{"formula": "copper (Cu)", "sg": "Fm-3m, no. 225", "case": "cleavage through a sheet of Au on Cu sites in the (111) plane, 1 Au per 4 primitive in-plane unit cells (planar density 4.52 × 10¹⁴ cm⁻²), electrically neutral cell, fracture plane between layers initially 2.06 Å apart", "xc": "RPBE on rescaled r²SCAN geometries", "remark": "not checked against measurements", "change in the work of rigid separation from the pure host value, per gold atom [eV]": -0.45, "rigid-block cohesive strength estimated at the separation of maximum traction in r2SCAN [GPa]": 15.5, "estimated change in peak cohesive stress (σ_max − σ_max,pure)/σ_max,pure at the r2SCAN peak-traction opening [%]": -10.5}